Calculated properties

Q: What does r2SCAN meta-GGA give for orthorhombic ordered BeGe0.4Si0.6N2 in C222, orthorhombic?
A: The bulk modulus K is 233 GPa.

Task: estimate the r²SCAN+rVV10 result for tetragonal ordered Ni3Ge0.5Si0.5 in P4/mmm, tetragonal (remark: the magnetic order is undecided).
Answer: magnetic moment 0.0 μB/atom